DFT results

Crystal	Symmetry	Case	Theory	Remark	Result
BaLiBSe3	#12	pressurized to 6 GPa	r2SCAN	-	calculated band gap 1.36 eV
W2IrPt	#139	-	WC	doubtful: it includes the strain energy of another functional's geometry	energy relative to the Pmm2 structure 48.67 meV/atom
PbMg4S3Se2	#12	-	PBEsol	-	hole mass (harmonic mean over directions) 0.434 m_e
LaLu2Zn	#99	-	N12	-	density of states within about 0.2 eV of the Fermi level 1.127 states/eV per atom; mean Fermi velocity 2.593 10⁵ m/s